Simulation summary

compound  space group  functional  remark  result
orthorhombic HfZrCSi  Pmn2_1  PET-MAD-S 1.6 (machine-learned potential)  -  arithmetic mean of the Voigt and Reuss shear moduli 75.73 GPa; E_VRH 186.7 GPa; polycrystalline Poisson's ratio ν (Hill average) 0.232; longitudinal sound velocity vl (polycrystalline) 5.292 km s⁻¹; transverse wave speed cT in a polycrystalline solid 3.125 km s⁻¹; elastic Debye temperature θD 404.2 K
CuPt-ordered InAs0.5Sb0.5  -  DFT (PBEsol)  -  arithmetic mean of the Voigt and Reuss shear moduli 22.40 GPa; E_VRH 58.15 GPa; C11 81.71 GPa; C12 33.17 GPa; C13 28.25 GPa; C33 89.32 GPa
tetragonal CoPt2Pd  P4/mmm  PET-OMat-S (machine-learned potential)  -  arithmetic mean of the Voigt and Reuss shear moduli 77.77 GPa; E_VRH 205.4 GPa; C11 347.8 GPa; C12 96.15 GPa; C13 144.8 GPa; C33 256.1 GPa
tetragonal NiPt5Co2  I4/mmm  EAM (force field)  -  arithmetic mean of the Voigt and Reuss shear moduli 72.00 GPa; E_VRH 197.2 GPa; highest zone-center phonon frequency of the computed cell 225.8 cm^-1; alloy formation enthalpy from the Pm-3m parent compounds Ni3Co and Pt3Co -45.56 meV per atom; polycrystalline Poisson's ratio ν (Hill average) 0.370; longitudinal sound velocity vl (polycrystalline) 4.413 km s⁻¹
monoclinic Cu2ZnSiS3Te  Cm  PET-OMat-S (machine-learned potential)  -  arithmetic mean of the Voigt and Reuss shear moduli 30.85 GPa; E_VRH 80.34 GPa; polycrystalline Poisson's ratio ν (Hill average) 0.302; longitudinal sound velocity vl (polycrystalline) 4.890 km s⁻¹; transverse wave speed cT in a polycrystalline solid 2.604 km s⁻¹; elastic Debye temperature θD 317.7 K
cubic NbNiCo4  F-43m  MACE-MPA-0 (machine-learned potential)  -  arithmetic mean of the Voigt and Reuss shear moduli 93.70 GPa; E_VRH 249.0 GPa; C11 355.2 GPa; C12 186.0 GPa; C44 100.3 GPa; polycrystalline Poisson's ratio ν (Hill average) 0.329
AgCuAl3  I4mm  EAM (force field)  -  arithmetic mean of the Voigt and Reuss shear moduli 33.08 GPa; E_VRH 89.57 GPa; C11 165.9 GPa; C12 70.96 GPa; C13 86.94 GPa; C33 111.8 GPa
tetragonal Rb4Li4TeSe3  I4mm  PET-OMat-S (machine-learned potential)  -  arithmetic mean of the Voigt and Reuss shear moduli 12.34 GPa; E_VRH 30.54 GPa; highest zone-center phonon frequency of the computed cell 341.9 cm^-1; alloy formation enthalpy from the P4/nmm parent compounds RbLiTe and RbLiSe 8.778 meV per atom; polycrystalline Poisson's ratio ν (Hill average) 0.238; longitudinal sound velocity vl (polycrystalline) 3.186 km s⁻¹
Ti2Ru4RhAl3  P4mm  PET-OMat-S (machine-learned potential)  -  arithmetic mean of the Voigt and Reuss shear moduli 99.56 GPa; E_VRH 255.6 GPa; C11 339.0 GPa; C12 128.3 GPa; C13 121.0 GPa; C33 352.4 GPa
monoclinic Hf2SnPbO8  C2  MACE-MPA-0 (machine-learned potential)  doubtful  arithmetic mean of the Voigt and Reuss shear moduli 38.46 GPa; E_VRH 107.4 GPa; highest zone-center phonon frequency of the computed cell 650.5 cm^-1; polycrystalline Poisson's ratio ν (Hill average) 0.396; longitudinal sound velocity vl (polycrystalline) 4.882 km s⁻¹; transverse wave speed cT in a polycrystalline solid 2.027 km s⁻¹
tetragonal BeHgS2  P-4m2  PET-MAD-S 1.6 (machine-learned potential)  -  arithmetic mean of the Voigt and Reuss shear moduli 33.53 GPa; E_VRH 87.62 GPa; C11 123.4 GPa; C12 34.30 GPa; C13 62.52 GPa; C33 118.5 GPa
rhombohedral Ba2AuO2Br  R-3m  BEEF-vdW  -  arithmetic mean of the Voigt and Reuss shear moduli 13.45 GPa; E_VRH 36.00 GPa; C11 60.78 GPa; C12 31.78 GPa; C13 23.11 GPa
orthorhombic ordered Ba0.75Ca0.25S  Cmmm  DFT (PBEsol)  -  arithmetic mean of the Voigt and Reuss shear moduli 27.80 GPa; E_VRH 70.13 GPa; highest zone-center phonon frequency of the computed cell 249.7 cm^-1; polycrystalline Poisson's ratio ν (Hill average) 0.261; longitudinal sound velocity vl (polycrystalline) 4.584 km s⁻¹; transverse wave speed cT in a polycrystalline solid 2.606 km s⁻¹
LaSrMg4  F-43m  MACE-MPA-0 (machine-learned potential)  -  arithmetic mean of the Voigt and Reuss shear moduli 18.87 GPa; E_VRH 46.21 GPa; C11 52.20 GPa; C12 15.85 GPa; C44 19.34 GPa; polycrystalline Poisson's ratio ν (Hill average) 0.225
hexagonal Lu4C2SSe  P-6m2  PET-OMAD-S (machine-learned potential)  -  arithmetic mean of the Voigt and Reuss shear moduli 68.61 GPa; E_VRH 167.6 GPa; C11 178.8 GPa; C12 38.49 GPa; C13 69.73 GPa; C33 195.5 GPa
monoclinic strontium gallate  C2  MACE-MPA-0 (machine-learned potential)  -  arithmetic mean of the Voigt and Reuss shear moduli 32.17 GPa; E_VRH 81.97 GPa; polycrystalline Poisson's ratio ν (Hill average) 0.274; longitudinal sound velocity vl (polycrystalline) 4.780 km s⁻¹; transverse wave speed cT in a polycrystalline solid 2.667 km s⁻¹; elastic Debye temperature θD 356.4 K